## ZrHf$_{2}$C$_{3}$ (space group #139)
optB86b-vdW results
V/N: 13 Å3/atom

## Na2LiS3 (space group Amm2), -1% biaxial strain in the (001) plane
GGA-PBEsol results
a-axis lattice constant: 5.105 Å
b-axis lattice constant: 12.61 Å
c lattice constant: 7.384 Å
volumetric mass density: 2.084 g/cm^3
mean nearest-neighbour (NN) spacing: 2.440 Å
minimum first-shell distance around S: 2.134 Å

## cubic CsPbBr3 (space group Pm-3m), +2% uniaxial strain along [110], other dimensions held
GW (G0W0 from PBE) results
calculated direct band gap: 2.459 eV

## layered NbLiO$_{2}$, (0001) biaxial strain, ε = +0.5%
GGA-PBE results
a-axis lattice constant: 2.934 Å
c lattice constant: 10.50 Å
volumetric mass density: 5.593 g/cm^3
mean nearest-neighbour (NN) spacing: 2.140 Å
minimum first-shell distance around Li: 2.136 Å
maximum distance from Li to its first-shell neighbors: 2.136 Å
experiment: unstrained NbLiO2 (hexagonal, P63/mmc): a = 2.906, c = 10.447 Å (X-ray powder diffraction)

## In$_{3}$AsSb$_{2}$ (space group #44), uniaxial strain ∥ [100]: +1.5%, transverse dimensions constant
MACE-MPA-0 (machine-learned potential) results
remark: without LO-TO splitting
highest optical phonon frequency at Γ: 194 cm⁻¹

## Hf$_{2}$Ba$_{2}$Se$_{3}$Te$_{3}$ (space group #187)
GGA-PBE results
volumetric mass density: 6.432 g/cm^3
mean nearest-neighbour (NN) spacing: 2.962 Å
a-axis lattice constant: 7.557 Å
c lattice constant: 6.532 Å
Hf-site bond length averaged over the 8 nearest neighbours: 2.903 Å

## PdS$_{2}$ (space group #61), uniaxial strain ε = -3% along [001]
r²SCAN results
DOS within ~0.4 eV of E$_{F}$: 0.219 states/eV per atom

## Os (space group P63/mmc), -2% uniaxial strain along [11-20]
DFT-LDA results
DOS within ~0.2 eV of E$_{F}$: 0.566 states/eV per atom
average band velocity magnitude at E$_{F}$: 8.161 10⁵ m/s
strain energy per atom: 12.92 meV/atom
axial stress under uniaxial loading (tensile positive): -15.23 GPa